Simulation summary

We ran r2SCAN+rVV10 on the etch step *NH + HBr(g) → Br (on 1 Si) + *NH-H (HBr splitting its H-Br bond; once the site has reacted with 1 HBr) on pristine β-Si3N4(0001) (1.50 nm² cell) (remark: the surface is metastable, as it has a lower form) and found that its length of the new N-H bond in the product is 1.04 Å.